We ran GW (G₀W₀@r2SCAN) on SrSnN2O8 (space group C2/m) and found that its calculated energy band gap is 5.42 eV. When In4SnO8 (space group C2/m) is calculated with r2SCAN, the calculated energy band gap is 1.70 eV.